{"formula": "ordered Hf0.5Zr0.5O2", "sg": "Pc, monoclinic", "case": "F_O–Sc_Hf, ordered alloy, lowest-energy configuration for each charge state", "xc": "r²SCAN", "remark": "not checked against measurements", "relaxation volume (charge 0) [Å³]": 0.4, "slope of the formation energy with tensile biaxial strain in the (001) plane (charge 0) [meV/%]": 8, "slope of the formation energy with tensile strain under uniaxial stress along [100] (charge 0) [meV/%]": 3}
{"formula": "Si", "case": "Pt_Si–S_Si, most stable configuration of each charge state", "xc": "r²SCAN", "remark": "the spin is unsure", "relaxation volume (charge 0) [Å³]": -4.4, "slope of the formation energy with tensile biaxial strain in the (001) plane (charge 0) [meV/%]": 34, "slope of the formation energy with tensile strain under uniaxial stress along [110] (charge 0, minimum over orientations) [meV/%]": -16, "slope of the formation energy with tensile strain under uniaxial stress along [110] (charge 0, maximum over orientations) [meV/%]": 47}
{"formula": "monoclinic HfO2", "sg": "P21/c, monoclinic", "case": "F_O–In_Hf, most stable configuration of each charge state", "xc": "DD-r²SCAN", "remark": "not checked against measurements", "relaxation volume (charge 0) [Å³]": 2.8, "slope of the formation energy with tensile biaxial strain in the (001) plane (charge 0) [meV/%]": -45, "slope of the formation energy with tensile strain under uniaxial stress along [100] (charge 0) [meV/%]": -22}
{"formula": "GaN", "case": "Mn_Ga–Zn_Ga, most stable configuration of each charge state", "xc": "DD-r²SCAN", "remark": "not checked against measurements", "relaxation volume (charge -1, Fermi level at the valence band top) [Å³]": 3.5, "relaxation volume (charge -1, Fermi level at the conduction band bottom) [Å³]": -2.5, "slope of the formation energy with tensile biaxial strain in the (001) plane (charge -1, Fermi level at the valence band top) [meV/%]": -81, "slope of the formation energy with tensile strain under uniaxial stress along [100] (charge -1, Fermi level at the valence band top, minimum over orientations) [meV/%]": -42, "slope of the formation energy with tensile strain under uniaxial stress along [100] (charge -1, Fermi level at the valence band top, maximum over orientations) [meV/%]": -20}
{"formula": "rutile SnO2", "sg": "P42/mnm, tetragonal", "case": "In_Sn–Sb_Sn, most stable configuration of each charge state", "xc": "DD-r²SCAN", "remark": "not checked against measurements", "relaxation volume (charge +1, Fermi level at the valence band top) [Å³]": 2.2, "relaxation volume (charge +1, Fermi level at the conduction band bottom) [Å³]": 10.8}
{"formula": "monoclinic ZrO2", "case": "Ca_Zr–N_O, most stable configuration of each charge state", "xc": "r²SCAN", "remark": "not checked against measurements", "relaxation volume (charge +2, Fermi level at the valence band top) [Å³]": 15.1, "relaxation volume (charge +2, Fermi level at the conduction band bottom) [Å³]": 15.3}
{"formula": "zinc-blende SiC", "case": "O_C–V_Si, most stable configuration of each charge state", "xc": "r²SCAN", "remark": "not checked against measurements", "relaxation volume (charge -1, Fermi level at the valence band top) [Å³]": -0.7, "relaxation volume (charge -1, Fermi level at the conduction band bottom) [Å³]": -0.3, "slope of the formation energy with tensile biaxial strain in the (001) plane (charge -1, Fermi level at the valence band top, minimum over orientations) [meV/%]": -21, "slope of the formation energy with tensile biaxial strain in the (001) plane (charge -1, Fermi level at the valence band top, maximum over orientations) [meV/%]": 31, "slope of the formation energy with tensile strain under uniaxial stress along [110] (charge -1, Fermi level at the valence band top, minimum over orientations) [meV/%]": -15, "slope of the formation energy with tensile strain under uniaxial stress along [110] (charge -1, Fermi level at the valence band top, maximum over orientations) [meV/%]": 44}
{"formula": "α-Al2O3", "sg": "R-3c", "case": "Zn on Al's site next to interstitial H, in its lowest form at each charge", "xc": "HSE06", "remark": "not checked against measurements", "relaxation volume (charge +2, Fermi level at the valence band top) [Å³]": 11.1, "relaxation volume (charge +2, Fermi level at the conduction band bottom) [Å³]": 27.6}
{"formula": "quartz-type GeO2", "case": "Al_Ge–H_i, most stable configuration of each charge state", "xc": "HSE06", "remark": "not checked against measurements", "relaxation volume (charge 0) [Å³]": 6.0, "slope of the formation energy with tensile biaxial strain in the (001) plane (charge 0) [meV/%]": -23, "slope of the formation energy with tensile strain under uniaxial stress along [100] (charge 0, minimum over orientations) [meV/%]": -24, "slope of the formation energy with tensile strain under uniaxial stress along [100] (charge 0, maximum over orientations) [meV/%]": 10}
{"formula": "Ge", "case": "Al_Ge–O_i, most stable configuration of each charge state", "xc": "HSE06", "relaxation volume (charge -1, Fermi level at the valence band top) [Å³]": 16.3, "relaxation volume (charge -1, Fermi level at the conduction band bottom) [Å³]": 8.1, "slope of the formation energy with tensile biaxial strain in the (001) plane (charge -1, Fermi level at the valence band top, minimum over orientations) [meV/%]": -97, "slope of the formation energy with tensile biaxial strain in the (001) plane (charge -1, Fermi level at the valence band top, maximum over orientations) [meV/%]": -95, "slope of the formation energy with tensile strain under uniaxial stress along [110] (charge -1, Fermi level at the valence band top, minimum over orientations) [meV/%]": -82, "slope of the formation energy with tensile strain under uniaxial stress along [110] (charge -1, Fermi level at the valence band top, maximum over orientations) [meV/%]": -13}